[DFT (r2SCAN)] CsSi2BO6 (I41/acd): modulus of rigidity = 56.0 GPa, modulus of elasticity in tension = 140 GPa, Poisson's ratio = 0.25, density = 3.56 g/cm^3, modulus of hydrostatic compression = 92.3 GPa, elastic anisotropy (universal index) = 0.20
[DFT (r2SCAN)] HfZnAl2 (P4/mmm, No. 123): modulus of rigidity = 86.8 GPa, modulus of elasticity in tension = 208 GPa, Poisson's ratio = 0.20, density = 7.56 g/cm^3, modulus of hydrostatic compression = 116 GPa, elastic anisotropy (universal index) = 0.01
[DFT (r2SCAN)] SrAu2Si (Cmcm): modulus of rigidity = 28.2 GPa, modulus of elasticity in tension = 74.6 GPa, Poisson's ratio = 0.32, density = 9.79 g/cm^3, modulus of hydrostatic compression = 66.2 GPa, elastic anisotropy (universal index) = 1.5
[DFT (r2SCAN)] Ca2Fe2Ge2N (C2/m, No. 12): modulus of rigidity = 50.4 GPa, modulus of elasticity in tension = 125 GPa, Poisson's ratio = 0.24, density = 4.91 g/cm^3, modulus of hydrostatic compression = 79.3 GPa, elastic anisotropy (universal index) = 0.62
[DFT (r2SCAN)] Zr3(AsO4)4(O2)2 (P-1, No. 2): modulus of rigidity = 19.3 GPa, modulus of elasticity in tension = 49.1 GPa, Poisson's ratio = 0.27, density = 3.42 g/cm^3, modulus of hydrostatic compression = 28.0 GPa, elastic anisotropy (universal index) = 3.6
[r2SCAN+U] orthorhombic NdFeO3: modulus of rigidity = 85.6 GPa, modulus of elasticity in tension = 222 GPa, Poisson's ratio = 0.30, density = 6.90 g/cm^3, modulus of hydrostatic compression = 183 GPa, elastic anisotropy (universal index) = 0.17; vs observed: density 7.007 g/cm³ (perovskite, from unit-cell volume)
[r2SCAN+U] Sr3NiIr2O9 (P-3m1, No. 164): modulus of rigidity = 78.3 GPa, modulus of elasticity in tension = 203 GPa, Poisson's ratio = 0.30, density = 7.66 g/cm^3, modulus of hydrostatic compression = 168 GPa, elastic anisotropy (universal index) = 0.04
[DFT (r2SCAN)] La2Pd4GeAs3 (P-4m2, No. 115): modulus of rigidity = 36.4 GPa, modulus of elasticity in tension = 99.0 GPa, Poisson's ratio = 0.36, density = 8.48 g/cm^3, modulus of hydrostatic compression = 117 GPa, elastic anisotropy (universal index) = 0.11
[DFT (r2SCAN)] Ca3PdGe3 (Cmcm, No. 63): modulus of rigidity = 38.1 GPa, modulus of elasticity in tension = 95.2 GPa, Poisson's ratio = 0.25, density = 4.70 g/cm^3, modulus of hydrostatic compression = 63.3 GPa, elastic anisotropy (universal index) = 0.18
[DFT (r2SCAN)] Pd2SnSi (P21/m): modulus of rigidity = 41.5 GPa, modulus of elasticity in tension = 112 GPa, Poisson's ratio = 0.35, density = 8.60 g/cm^3, modulus of hydrostatic compression = 120 GPa, elastic anisotropy (universal index) = 2.4
[DFT (r2SCAN)] BaZrZn4 (P6/mmm, No. 191): modulus of rigidity = 29.4 GPa, modulus of elasticity in tension = 75.9 GPa, Poisson's ratio = 0.29, density = 6.11 g/cm^3, modulus of hydrostatic compression = 59.4 GPa, elastic anisotropy (universal index) = 2.1
[DFT (r2SCAN)] BaGe6N8 (Imm2, No. 44): modulus of rigidity = 79.1 GPa, modulus of elasticity in tension = 197 GPa, Poisson's ratio = 0.25, density = 5.48 g/cm^3, modulus of hydrostatic compression = 130 GPa, elastic anisotropy (universal index) = 0.33
[DFT (r2SCAN)] Nb4FeP (P4/mcc, No. 124): modulus of rigidity = 92.9 GPa, modulus of elasticity in tension = 240 GPa, Poisson's ratio = 0.29, density = 8.02 g/cm^3, modulus of hydrostatic compression = 194 GPa, elastic anisotropy (universal index) = 0.02
[r2SCAN+U+rVV10] CrSn2F6 (P-1): modulus of rigidity = 14.2 GPa, modulus of elasticity in tension = 35.4 GPa, Poisson's ratio = 0.25, density = 4.83 g/cm^3, modulus of hydrostatic compression = 23.2 GPa, elastic anisotropy (universal index) = 1.9
[DFT (r2SCAN)] Ba4Al3Si5 (P-6m2, No. 187): modulus of rigidity = 37.6 GPa, modulus of elasticity in tension = 90.6 GPa, Poisson's ratio = 0.21, density = 3.91 g/cm^3, modulus of hydrostatic compression = 50.6 GPa, elastic anisotropy (universal index) = 0.05
[DFT (r2SCAN)] Sr3GaAlGe2 (Imm2): modulus of rigidity = 34.0 GPa, modulus of elasticity in tension = 81.4 GPa, Poisson's ratio = 0.20, density = 4.30 g/cm^3, modulus of hydrostatic compression = 44.4 GPa, elastic anisotropy (universal index) = 0.16
[DFT (r2SCAN)] Sr3TeO6 (R-3): modulus of rigidity = 37.2 GPa, modulus of elasticity in tension = 98.9 GPa, Poisson's ratio = 0.33, density = 4.98 g/cm^3, modulus of hydrostatic compression = 96.9 GPa, elastic anisotropy (universal index) = 0.26
[DFT (r2SCAN)] HfIr4Zn2Sn (P4/mmm, No. 123): modulus of rigidity = 74.8 GPa, modulus of elasticity in tension = 202 GPa, Poisson's ratio = 0.35, density = 16.2 g/cm^3, modulus of hydrostatic compression = 225 GPa, elastic anisotropy (universal index) = 2.1
[DFT (r2SCAN)] Sr3P6O6N8 (P-3): modulus of rigidity = 57.3 GPa, modulus of elasticity in tension = 143 GPa, Poisson's ratio = 0.25, density = 3.91 g/cm^3, modulus of hydrostatic compression = 92.6 GPa, elastic anisotropy (universal index) = 1.1
[DFT (r2SCAN)] HfTe (P-6m2, No. 187): modulus of rigidity = 61.0 GPa, modulus of elasticity in tension = 154 GPa, Poisson's ratio = 0.26, density = 10.8 g/cm^3, modulus of hydrostatic compression = 106 GPa, elastic anisotropy (universal index) = 1.3
[DFT (r2SCAN)] MgZr2Zn2 (P4/mbm, No. 127): modulus of rigidity = 51.4 GPa, modulus of elasticity in tension = 131 GPa, Poisson's ratio = 0.27, density = 5.84 g/cm^3, modulus of hydrostatic compression = 96.6 GPa, elastic anisotropy (universal index) = 2.2
[DFT (r2SCAN)] Ti4InC2As (P-6m2, No. 187): modulus of rigidity = 94.5 GPa, modulus of elasticity in tension = 235 GPa, Poisson's ratio = 0.24, density = 5.94 g/cm^3, modulus of hydrostatic compression = 151 GPa, elastic anisotropy (universal index) = 0.09
[r2SCAN+rVV10] CsDy2Ag3Te5 (Cmcm): modulus of rigidity = 19.8 GPa, modulus of elasticity in tension = 50.8 GPa, Poisson's ratio = 0.28, density = 6.97 g/cm^3, modulus of hydrostatic compression = 38.7 GPa, elastic anisotropy (universal index) = 0.28
[DFT (r2SCAN)] CaAu2Si (Cmcm): modulus of rigidity = 24.7 GPa, modulus of elasticity in tension = 67.7 GPa, Poisson's ratio = 0.37, density = 9.20 g/cm^3, modulus of hydrostatic compression = 85.2 GPa, elastic anisotropy (universal index) = 0.50
[DFT (r2SCAN)] Pd7Cu (Fm-3m, No. 225): modulus of rigidity = 57.9 GPa, modulus of elasticity in tension = 157 GPa, Poisson's ratio = 0.35, density = 11.5 g/cm^3, modulus of hydrostatic compression = 180 GPa, elastic anisotropy (universal index) = 1.4
[r2SCAN+rVV10] NbOBr2 (C2, No. 5): modulus of rigidity = 23.2 GPa, modulus of elasticity in tension = 56.3 GPa, Poisson's ratio = 0.21, density = 4.89 g/cm^3, modulus of hydrostatic compression = 24.1 GPa, elastic anisotropy (universal index) = 3.5
[DFT (r2SCAN)] Co5Ir (P-62m, No. 189): modulus of rigidity = 101 GPa, modulus of elasticity in tension = 266 GPa, Poisson's ratio = 0.32, density = 11.8 g/cm^3, modulus of hydrostatic compression = 245 GPa, elastic anisotropy (universal index) = 0.25
[DFT (r2SCAN)] Ta6NbW2 (C2/m, No. 12): modulus of rigidity = 70.7 GPa, modulus of elasticity in tension = 191 GPa, Poisson's ratio = 0.35, density = 16.3 g/cm^3, modulus of hydrostatic compression = 218 GPa, elastic anisotropy (universal index) = 0.03
[DFT (r2SCAN)] Rb2TiSi6O15 (Cc, No. 9): modulus of rigidity = 40.2 GPa, modulus of elasticity in tension = 91.0 GPa, Poisson's ratio = 0.13, density = 3.04 g/cm^3, modulus of hydrostatic compression = 40.0 GPa, elastic anisotropy (universal index) = 0.41
[DFT (r2SCAN)] Zr4RhAg (P4/mmm, No. 123): modulus of rigidity = 47.1 GPa, modulus of elasticity in tension = 125 GPa, Poisson's ratio = 0.33, density = 7.83 g/cm^3, modulus of hydrostatic compression = 122 GPa, elastic anisotropy (universal index) = 0.33
[DFT (r2SCAN)] LaRh6Sn3Si (P-6m2, No. 187): modulus of rigidity = 70.4 GPa, modulus of elasticity in tension = 185 GPa, Poisson's ratio = 0.32, density = 9.88 g/cm^3, modulus of hydrostatic compression = 167 GPa, elastic anisotropy (universal index) = 0.31
[DFT (r2SCAN)] Hf3Pd4Bi4 (I-42m, No. 121): modulus of rigidity = 38.6 GPa, modulus of elasticity in tension = 103 GPa, Poisson's ratio = 0.33, density = 11.3 g/cm^3, modulus of hydrostatic compression = 103 GPa, elastic anisotropy (universal index) = 0.23